We ran r2SCAN+rVV10 on K$_4$Se$_4$H$_2$ (space group #12) and found that its density of states effective mass for electrons is 1.3 m_e, its 300 K effective density of conduction-band states N$_C$ is 3.9e+19 cm^-3, its E$_{CB2}$ − E$_{CB1}$ is 0.75 eV, its m$_h$* is 1.9 m_e, its m$_{dh}$* is 2.3 m_e and its effective density of states for holes at T = 300 K is 9e+19 cm^-3.
When Ag$_3$Pd$_4$Sc (space group #139) is calculated with r²SCAN, the PDOS(E$_F$) of scandium 3d orbitals per eV per atom of Sc is 0.31, the PDOS(E$_F$) of palladium 4d orbitals per eV per atom of Pd is 0.18 and the PDOS(E$_F$) of silver 4d orbitals per eV per atom of Ag is 0.088.